polar orthorhombic (Pca21) HfO2 with In on 6.25% of the cation sites and compensating vacancies on 1.56% of the O sites ((001) film at -2% biaxial strain, one quasi-random Hf30In2O63 cell) was studied in PBEsol (remark: not checked against measurements), where its theoretical band gap (counting any defect levels) equals 3.47 eV.